{"compound": "gaseous InMe2(hfac)", "system": "name: (hexafluoroacetylacetonato)dimethylindium", "method": "G0W0@ωB97X-D3(BJ)//ωB97X-D3(BJ)", "remark": "not checked against measurements", "binding energy of occupied level 26 (counted from the highest, with levels of like energy grouped) [eV]": 24.6, "binding energy of occupied level 27 (counted from the highest, with levels of like energy grouped) [eV]": 25.0, "binding energy of occupied level 28 (counted from the highest, with levels of like energy grouped) [eV]": 25.7, "binding energy of occupied level 29 (counted from the highest, with levels of like energy grouped) [eV]": 32.8, "binding energy of occupied level 30 (counted from the highest, with levels of like energy grouped) [eV]": 38.3, "binding energy of occupied level 31 (counted from the highest, with levels of like energy grouped) [eV]": 41.0}